Calculated properties

- Ni2Fe2CoPd2 (space group No. 6): HSE06 hybrid DFT (remark: doubtful: it includes the strain energy of another functional's geometry) enthalpy of mixing ΔH_mix from the R3m end members Ni2Fe2Co3 and Ni2Fe2Pd3 -13.61 meV atom⁻¹